Computed values

When holes in CdBeS2 in I-42d is calculated with HSE06 with spin–orbit coupling, the highest power factor over relaxation time (300 K) is 15 ×10¹⁰ W/(m K² s), the highest power factor over relaxation time (600 K) is 45 ×10¹⁰ W/(m K² s) and the highest power factor over relaxation time (900 K) is 66 ×10¹⁰ W/(m K² s).

We ran r2SCAN with spin–orbit coupling on hole-type charge carriers in MgCaSrAs2 in Cmc2_1, orthorhombic and found that its highest power factor over relaxation time (with a coefficient of at least 100 microvolt per K, 600 K) is 9.5 ×10¹⁰ W/(m K² s).

We ran r2SCAN with spin–orbit coupling on electron carriers in SnCdAsP in Cc, monoclinic (remark: The undoped crystal's own electrons and holes change the coefficient by 10 μV/K or more up to 10¹⁸ per cm³ at 900 K, and the second set's often at heavier doping and lower temperature too. Those values hang on the gap, and on giving electrons and holes the same relaxation time. r2SCAN usually makes a gap too narrow. HSE06 gives these bands a gap of 0.74 eV) and found that its highest power factor over relaxation time (with a coefficient of at least 100 microvolt per K, 900 K) is 4.2 ×10¹⁰ W/(m K² s).

When electron carriers in wurtzite copper(I) iodide is calculated with HSE06 with spin–orbit coupling, the highest power factor over relaxation time (300 K) is 1.8 ×10¹⁰ W/(m K² s), the highest power factor over relaxation time (600 K) is 4.9 ×10¹⁰ W/(m K² s) and the highest power factor over relaxation time (900 K) is 8.8 ×10¹⁰ W/(m K² s).

We ran HSE06 with spin–orbit coupling on holes in La2Ti2O5Se2 in C2/m and found that its highest power factor over relaxation time (300 K) is 4.5 ×10¹⁰ W/(m K² s), its highest power factor over relaxation time (600 K) is 8.0 ×10¹⁰ W/(m K² s) and its highest power factor over relaxation time (900 K) is 14 ×10¹⁰ W/(m K² s).

When hole-type charge carriers in cubic antiperovskite Ca3GeO is calculated with r2SCAN with spin–orbit coupling (remark: The undoped crystal's own electrons and holes change the coefficient by 10 μV/K or more up to 10¹⁹ per cm³ at 600 K and up to 10¹⁹ at 900 K, and the second set's often at heavier doping and lower temperature too. Those values hang on the gap, and on giving electrons and holes the same relaxation time. r2SCAN usually makes a gap too narrow. HSE06 gives these bands a gap of 0.44 eV), the highest power factor over relaxation time (300 K) is 5.0 ×10¹⁰ W/(m K² s), the highest power factor over relaxation time (600 K) is 16 ×10¹⁰ W/(m K² s) and the highest power factor over relaxation time (900 K) is 32 ×10¹⁰ W/(m K² s).

When electron carriers in zinc indium telluride in I-4, tetragonal is calculated with HSE06 with spin–orbit coupling, the highest power factor over relaxation time (300 K) is 9.7 ×10¹⁰ W/(m K² s), the highest power factor over relaxation time (600 K) is 34 ×10¹⁰ W/(m K² s) and the highest power factor over relaxation time (900 K) is 62 ×10¹⁰ W/(m K² s).

When holes in monoclinic SiP2O7 in P21/c is calculated with r2SCAN with spin–orbit coupling (remark: The holes are so heavy that they may hop rather than move in bands, which the calculation assumes), the highest power factor over relaxation time (300 K) is 6.7 ×10¹⁰ W/(m K² s), the highest power factor over relaxation time (600 K) is 6.1 ×10¹⁰ W/(m K² s) and the highest power factor over relaxation time (900 K) is 5.6 ×10¹⁰ W/(m K² s).